Simulation summary

CuAuZn$_{5}$ (space group Imma) was studied in r²SCAN, where its ratio of absorption cross-section to particle volume for a small sphere suspended in water at wavelengths of 400 to 700 nm equals 11 μm²/μm³ and its ratio of absorption cross-section to particle volume for a small sphere suspended in water at wavelengths of 700 to 1350 nm equals 3.4 μm²/μm³. HfTi2AlN (space group Cmcm) was studied in r²SCAN, where its ratio of absorption cross-section to particle volume for a small sphere suspended in water at wavelengths of 400 to 700 nm equals 14 μm²/μm³ and its ratio of absorption cross-section to particle volume for a small sphere suspended in water at wavelengths of 700 to 1350 nm equals 6.1 μm²/μm³. Within r²SCAN, CaNiPdAl$_{5}$ (space group Imm2) is found to have a ratio of absorption cross-section to particle volume for a small sphere suspended in water at wavelengths of 400 to 700 nm of 15 μm²/μm³ and a ratio of absorption cross-section to particle volume for a small sphere suspended in water at wavelengths of 700 to 1350 nm of 5.6 μm²/μm³. CoNi$_{4}$Cu (space group P4/mmm) was studied in r²SCAN, where its ratio of absorption cross-section to particle volume for a small sphere suspended in water at wavelengths of 400 to 700 nm equals 14 μm²/μm³ and its ratio of absorption cross-section to particle volume for a small sphere suspended in water at wavelengths of 700 to 1350 nm equals 3.7 μm²/μm³. Ag$_{3}$Zn$_{2}$ (space group Fdd2) was studied in r²SCAN, where its ratio of absorption cross-section to particle volume for a small sphere suspended in water at wavelengths of 400 to 700 nm equals 13 μm²/μm³ and its ratio of absorption cross-section to particle volume for a small sphere suspended in water at wavelengths of 700 to 1350 nm equals 3.0 μm²/μm³. WPt6Cu (space group P4/mmm) was studied in r²SCAN, where its ratio of absorption cross-section to particle volume for a small sphere suspended in water at wavelengths of 400 to 700 nm equals 8.4 μm²/μm³ and its ratio of absorption cross-section to particle volume for a small sphere suspended in water at wavelengths of 700 to 1350 nm equals 2.5 μm²/μm³. La$_{2}$Pt$_{3}$Si (space group Pmm2) was studied in r²SCAN, where its ratio of absorption cross-section to particle volume for a small sphere suspended in water at wavelengths of 400 to 700 nm equals 17 μm²/μm³ and its ratio of absorption cross-section to particle volume for a small sphere suspended in water at wavelengths of 700 to 1350 nm equals 6.4 μm²/μm³. YFeRh$_{4}$Ga$_{2}$ (space group P4/mmm) was studied in r²SCAN, where its ratio of absorption cross-section to particle volume for a small sphere suspended in water at wavelengths of 400 to 700 nm equals 10 μm²/μm³ and its ratio of absorption cross-section to particle volume for a small sphere suspended in water at wavelengths of 700 to 1350 nm equals 3.8 μm²/μm³. Within r²SCAN, Ni5PtZn6 (space group Cmmm) is found to have a ratio of absorption cross-section to particle volume for a small sphere suspended in water at wavelengths of 400 to 700 nm of 23 μm²/μm³ and a ratio of absorption cross-section to particle volume for a small sphere suspended in water at wavelengths of 700 to 1350 nm of 5.2 μm²/μm³. BaIr$_{2}$GeB (space group I4mm) was studied in r²SCAN, where its ratio of absorption cross-section to particle volume for a small sphere suspended in water at wavelengths of 400 to 700 nm equals 14 μm²/μm³ and its ratio of absorption cross-section to particle volume for a small sphere suspended in water at wavelengths of 700 to 1350 nm equals 8.3 μm²/μm³. Within r2SCAN+rVV10, BaPdPtSb2 (space group I4/mmm) is found to have a ratio of absorption cross-section to particle volume for a small sphere suspended in water at wavelengths of 400 to 700 nm of 21 μm²/μm³ and a ratio of absorption cross-section to particle volume for a small sphere suspended in water at wavelengths of 700 to 1350 nm of 8.6 μm²/μm³. Within r2SCAN+rVV10, Cs$_{4}$PtH$_{6}$ (space group Im$\bar{3}$m) is found to have a ratio of absorption cross-section to particle volume for a small sphere suspended in water at wavelengths of 400 to 700 nm of 7.9 μm²/μm³ and a ratio of absorption cross-section to particle volume for a small sphere suspended in water at wavelengths of 700 to 1350 nm of 19 μm²/μm³. Y$_{3}$Ag$_{2}$Al$_{4}$ (space group C2/m) was studied in r²SCAN, where its ratio of absorption cross-section to particle volume for a small sphere suspended in water at wavelengths of 400 to 700 nm equals 19 μm²/μm³ and its ratio of absorption cross-section to particle volume for a small sphere suspended in water at wavelengths of 700 to 1350 nm equals 5.3 μm²/μm³. Within r²SCAN, body-centered cubic Ra is found to have a ratio of absorption cross-section to particle volume for a small sphere suspended in water at wavelengths of 400 to 700 nm of 44 μm²/μm³ and a ratio of absorption cross-section to particle volume for a small sphere suspended in water at wavelengths of 700 to 1350 nm of 8.1 μm²/μm³. Au6Bi5 (space group Cmmm) was studied in r²SCAN, where its ratio of absorption cross-section to particle volume for a small sphere suspended in water at wavelengths of 400 to 700 nm equals 13 μm²/μm³ and its ratio of absorption cross-section to particle volume for a small sphere suspended in water at wavelengths of 700 to 1350 nm equals 3.3 μm²/μm³. Within r²SCAN, YNiPd$_{2}$Ga$_{4}$ (space group R$\bar{3}$m) is found to have a ratio of absorption cross-section to particle volume for a small sphere suspended in water at wavelengths of 400 to 700 nm of 20 μm²/μm³ and a ratio of absorption cross-section to particle volume for a small sphere suspended in water at wavelengths of 700 to 1350 nm of 6.4 μm²/μm³. In$_{2}$MoTeO$_{8}$ (space group Cmmm) was studied in r²SCAN, where its ratio of absorption cross-section to particle volume for a small sphere suspended in water at wavelengths of 400 to 700 nm equals 9.9 μm²/μm³ and its ratio of absorption cross-section to particle volume for a small sphere suspended in water at wavelengths of 700 to 1350 nm equals 6.1 μm²/μm³. W$_{2}$N (space group P6$_{3}$/mmc) was studied in r²SCAN, where its ratio of absorption cross-section to particle volume for a small sphere suspended in water at wavelengths of 400 to 700 nm equals 11 μm²/μm³ and its ratio of absorption cross-section to particle volume for a small sphere suspended in water at wavelengths of 700 to 1350 nm equals 6.6 μm²/μm³. Mg$_{2}$AgAu (space group P4/mmm) was studied in r²SCAN, where its ratio of absorption cross-section to particle volume for a small sphere suspended in water at wavelengths of 400 to 700 nm equals 8.8 μm²/μm³ and its ratio of absorption cross-section to particle volume for a small sphere suspended in water at wavelengths of 700 to 1350 nm equals 2.4 μm²/μm³. Within r²SCAN, Hf$_{2}$FeCo (space group Fm$\bar{3}$m) is found to have a ratio of absorption cross-section to particle volume for a small sphere suspended in water at wavelengths of 400 to 700 nm of 11 μm²/μm³ and a ratio of absorption cross-section to particle volume for a small sphere suspended in water at wavelengths of 700 to 1350 nm of 7.0 μm²/μm³. La3Pd2Cu4 (space group C2/m) was studied in r²SCAN, where its ratio of absorption cross-section to particle volume for a small sphere suspended in water at wavelengths of 400 to 700 nm equals 20 μm²/μm³ and its ratio of absorption cross-section to particle volume for a small sphere suspended in water at wavelengths of 700 to 1350 nm equals 5.9 μm²/μm³. Within r²SCAN, ScPd$_{6}$In$_{8}$ (space group R$\bar{3}$) is found to have a ratio of absorption cross-section to particle volume for a small sphere suspended in water at wavelengths of 400 to 700 nm of 14 μm²/μm³ and a ratio of absorption cross-section to particle volume for a small sphere suspended in water at wavelengths of 700 to 1350 nm of 6.4 μm²/μm³. Within r²SCAN, La$_{2}$ScAg$_{3}$ (space group P4/mmm) is found to have a ratio of absorption cross-section to particle volume for a small sphere suspended in water at wavelengths of 400 to 700 nm of 26 μm²/μm³ and a ratio of absorption cross-section to particle volume for a small sphere suspended in water at wavelengths of 700 to 1350 nm of 6.8 μm²/μm³. Ba2TlIn (space group Amm2) was studied in r²SCAN, where its ratio of absorption cross-section to particle volume for a small sphere suspended in water at wavelengths of 400 to 700 nm equals 17 μm²/μm³ and its ratio of absorption cross-section to particle volume for a small sphere suspended in water at wavelengths of 700 to 1350 nm equals 5.4 μm²/μm³.